Simulation summary

Al(CH3)F adsorbed on Al/Ir-terminated IrAl(110) / rev-vdW-DF2 / shortest bond from adsorbate Al to surface Ir 2.56 Å / shortest bond from adsorbate Al to surface Al 2.73 Å / shortest bond from adsorbate F to surface Al 1.90 Å / Al-C bond length within the adsorbate 1.95 Å / C-H bond length within the adsorbate 1.10 Å / Al-F bond length within the adsorbate 1.83 Å